Simulation summary

We ran HSE06 on a Ge atom occupying a S lattice site in 1T-hafnium disulfide (remark: not converged with the cell's size) and found that its (+4/0) transition level above the valence band is 1.23 eV and its (+4/0) transition level below the conduction band is 0.60 eV.
When a single oxygen atom substituted into the copper lattice 1.8 Å beneath the (100) face (O relaxes off the site) is calculated with RPBE on rescaled rev-vdW-DF2 geometries (remark: the same calculation in rev-vdW-DF2 missed its lab check on pure metals; metastable, as the impurity lies over 1 eV lower away from the site), the formation energy of substitutional O on the Cu site relative to H2O(g) − H2(g) and Cu(s) is 2.88 eV and the solute segregation energy (zero at the corresponding site 5.4 Å deep, negative where this site is more stable) is -0.02 eV.
We ran PBEsol on wurtzite AlN with Si on 6.25% of the cation sites and compensating vacancies on 2.08% of the cation sites ((0001) film at +3% biaxial strain, one quasi-random Al44Si3N48 cell) (remark: the same calculation in r2SCAN+rVV10 missed its lab check) and found that its thickness-extensional coupling factor squared, k_t² is 17.5 %.
We ran HSE06-D3(BJ)//r²SCAN+rVV10 on bis(ethylcyclopentadienyl)ruthenium adsorbed on a full inhibitor layer of (dimethylamino)trimethylsilane (bound by SiMe3(NMe2) + H* → SiC3H9* + C2H7N; 2.5 per nm²), less one molecule per cell, on amorphous HfO2 with 6.7 OH per nm² (1.19 nm² cell) (remark: not checked against measurements; one patch of a glass that a learned potential made) and found that its ΔE_ads for the molecularly adsorbed state (negative = stable) is -1.25 eV.
We ran HSE06 on N_O in amorphous In-Ga-Zn-O (In:Ga:Zn = 5:1:6) (at an O site originally bonded to Ga at 1.83 Å, Zn at 1.90 Å, In at 2.20 Å) (remark: a learned potential made the glass; not checked against measurements, and a related check on crystals missed; a single hole may be bound too weakly; one site in one model) and found that its (+1/0) donor level below the conduction band is 0.03 eV, its (0/-1) acceptor level below the conduction band is -0.04 eV, its (+1/0) donor level above the valence band is 2.00 eV and its (0/-1) acceptor level above the valence band is 2.07 eV.
When the reaction Mo(NtBu)2(NMe2)2 → Mo(NtBu)(NMe2)2* + NtBu* (Mo(NtBu)2(NMe2)2 = bis(tert-butylimido)bis(dimethylamido)molybdenum) at a full inhibitor layer of bis(dimethylamino)dimethylsilane (bound by SiMe2(NMe2)2 → SiC6H17N2* + ½ H2; 2.0 per nm²), less one molecule per cell, on bare Mo(110) (1.54 nm² cell, gas at 10 Pa) is calculated with transition-state theory on rev-vdW-DF2//r²SCAN+rVV10 (remark: not checked against measurements; an unconfirmed saddle; the inhibitors move aside, over an unknown barrier; with estimated vibrations), the Arrhenius activation energy of the reaction from the adsorbed state at 250 °C is 0.23 eV, the base-10 logarithm of the unimolecular rate constant from the adsorbed state in s⁻¹ at 250 °C is 10.9, the log10 of the reverse rate constant in s⁻¹ at 250 °C is 6.7 and the lg(rf / s⁻¹) per site, reverse reaction excluded, T = 250 °C is 3.1.
When the reaction O-H* + MoO2Cl2 → O-MoO2Cl* + HCl at a full inhibitor layer of CF3COOH (bound by CF3COOH + OH* → C2O2F3* + H2O; 3.4 per nm²) on amorphous SiO2 surface bearing 4.1 OH groups per nm² (1.45 nm² cell, gas at 10 Pa) is calculated with transition-state theory on HSE06-D3(BJ)//r²SCAN+rVV10 (remark: not checked against measurements; one patch of a glass that a learned potential made; the slab has a lower form; with estimated vibrations), the common logarithm of the net per-site reaction rate in s⁻¹ at 250 °C, competition from other reactions ignored is -11.9, the common logarithm of the net per-site reaction rate in s⁻¹ at 400 °C, competition from other reactions ignored is -9.4 and the common logarithm of the net per-site reaction rate in s⁻¹ at 550 °C, competition from other reactions ignored is -7.9.
When the Ti + I system (two neutral atoms in free space) (lowest electronic state found, relative to the separate atoms) is calculated with scalar-relativistic Hartree-Fock (remark: not checked against measurements), the pair interaction energy at an interatomic distance of 2 Å is 2.697 eV, the pair interaction energy at an interatomic distance of 2.2 Å is -0.414 eV and the pair interaction energy at an interatomic distance of 2.4 Å is -1.945 eV.